First-principles data

| Crystal | System | Method | Remark | Zr 3d5/2 relative binding energy (substrate line set to zero) [eV] |
|---|---|---|---|---|
| bare (-111) surface of monoclinic ZrO<sub>2</sub> | surface Zr atom (bonded to 6 O, and to N of the adsorbate; 1.3 Å below the adsorbate-free surface's top heavy atom) beside intact adsorbed SiH2(NEt2)2, coverage 0.75 per nm² | PBEsol ΔSCF on r2SCAN+rVV10 geometries | its lab check passed, but had no case like this; less sure for a transition metal in a compound | 0.12 |